Calculated properties

UIrGe (space group Pnma), gap: HSE06 by r2SCAN, with independent particles => thickness for OD 3 at 193 nm 49 nm, real part of the film's complex refractive index at 193 nm 1.89, k (film, λ = 193 nm) 2.15
TaRu₂ (space group Pnma), gap: HSE06 by r2SCAN+rVV10, with independent particles => thickness for OD 3 at 193 nm 36 nm, real part of the film's complex refractive index at 193 nm 1.36, k (film, λ = 193 nm) 3.01
TiW₃P₄ (space group Pm), gap: HSE06 by PBEsol, with independent particles => thickness for OD 3 at 193 nm 39 nm, real part of the film's complex refractive index at 193 nm 2.55, k (film, λ = 193 nm) 2.60
PtSbS (space group P2₁3), gap: HSE06 by r2SCAN, with independent particles => thickness for OD 3 at 193 nm 52 nm, real part of the film's complex refractive index at 193 nm 1.93, k (film, λ = 193 nm) 2.04
Bi₅Cu₄S₁₀ (space group C2/m), gap: HSE06 by r2SCAN, with independent particles => thickness for OD 3 at 193 nm 57 nm, real part of the film's complex refractive index at 193 nm 1.55, k (film, λ = 193 nm) 1.91
IrAl3 (space group P63/mmc), gap: HSE06 by r2SCAN, with independent particles => thickness for OD 3 at 193 nm 36 nm, real part of the film's complex refractive index at 193 nm 2.43, k (film, λ = 193 nm) 2.82
ZrIrSn (space group P6̄2m), gap: HSE06 by r2SCAN, with independent particles => thickness for OD 3 at 193 nm 46 nm, real part of the film's complex refractive index at 193 nm 1.70, k (film, λ = 193 nm) 2.31
Ti₂B₃ (space group Cmcm), gap: HSE06 by r2SCAN, with independent particles => thickness for OD 3 at 193 nm 55 nm, real part of the film's complex refractive index at 193 nm 1.88, k (film, λ = 193 nm) 1.92
Co₆InGa₅ (space group P3̄m1), gap: HSE06 by r2SCAN, with independent particles => thickness for OD 3 at 193 nm 33 nm, real part of the film's complex refractive index at 193 nm 2.43, k (film, λ = 193 nm) 3.07
ZrTaN (space group P4/nmm), gap: HSE06 by PBEsol, with independent particles => thickness for OD 3 at 193 nm 46 nm, real part of the film's complex refractive index at 193 nm 2.16, k (film, λ = 193 nm) 2.29
SmNi₂Ge₂ (space group I4/mmm), gap: HSE06 by r2SCAN, with independent particles => thickness for OD 3 at 193 nm 48 nm, real part of the film's complex refractive index at 193 nm 1.84, k (film, λ = 193 nm) 2.21
La6CoTl2 (space group Amm2), gap: HSE06 by r2SCAN+rVV10, with independent particles => thickness for OD 3 at 193 nm 56 nm, real part of the film's complex refractive index at 193 nm 1.01, k (film, λ = 193 nm) 2.02
MnP-type PdGe (space group Pnma), gap: HSE06 by r2SCAN, with independent particles => thickness for OD 3 at 193 nm 52 nm, real part of the film's complex refractive index at 193 nm 1.43, k (film, λ = 193 nm) 2.10
TaCuSi (space group Pnma), gap: HSE06 by r2SCAN, with independent particles => thickness for OD 3 at 193 nm 42 nm, real part of the film's complex refractive index at 193 nm 2.32, k (film, λ = 193 nm) 2.47
ordered Cd₀.₅Zn₀.₅Sb (space group P2₁2₁2₁), gap: HSE06 by r2SCAN+rVV10 with the gap of HSE06, with independent particles => thickness for OD 3 at 193 nm 50 nm, real part of the film's complex refractive index at 193 nm 0.89, k (film, λ = 193 nm) 2.28
Tb2MgGe3 (space group Pnma), gap: HSE06 by r2SCAN, with independent particles => thickness for OD 3 at 193 nm 49 nm, real part of the film's complex refractive index at 193 nm 1.28, k (film, λ = 193 nm) 2.26
Bi6NbO12 (space group R-3), gap: HSE06 by r2SCAN, with independent particles => thickness for OD 3 at 193 nm 75 nm, real part of the film's complex refractive index at 193 nm 2.16, k (film, λ = 193 nm) 1.41
ErZrMn₄Si₄ (space group P4/mmm), gap: HSE06 by r2SCAN, with independent particles => thickness for OD 3 at 193 nm 50 nm, real part of the film's complex refractive index at 193 nm 2.19, k (film, λ = 193 nm) 2.09
Ca3Be2Ge4 (space group C2/m), gap: HSE06 by r2SCAN, with independent particles => thickness for OD 3 at 193 nm 55 nm, real part of the film's complex refractive index at 193 nm 1.38, k (film, λ = 193 nm) 2.00
Ga₂Hf₅N₃ (space group R3̄m), gap: HSE06 by r2SCAN, with independent particles => thickness for OD 3 at 193 nm 63 nm, real part of the film's complex refractive index at 193 nm 2.10, k (film, λ = 193 nm) 1.68
BaZn₂Sb₂ (space group Pnma), gap: HSE06 by r2SCAN with the gap of HSE06, with independent particles => thickness for OD 3 at 193 nm 54 nm, real part of the film's complex refractive index at 193 nm 0.98, k (film, λ = 193 nm) 2.09